Computed values

r2SCAN predicts that Na4Li7Cu3SnTe9 (C2221) has a bulk modulus of 27 GPa.